| formula | system | method | R(Si-Ga) in the transition-state geometry, new bond [Å] | R(Si-As) in the transition-state geometry, new bond [Å] | TS bond length of the Si–Si bond that is cleaved [Å] | lower bound on ν$_{imag}$ at the transition state [cm^-1] |
|---|---|---|---|---|---|---|
| GaAs(110) clean surface | reaction Si2H6(g) → SiH3* + SiH3* (dissociative adsorption; SiH3 goes to the Ga atom and SiH3 to the As atom) at two bonded surface atoms (bare Ga and bare As), cell cross-section 1.35 nm² parallel to the surface | r2SCAN+rVV10 | 2.75 | 2.48 | 2.62 | 175 |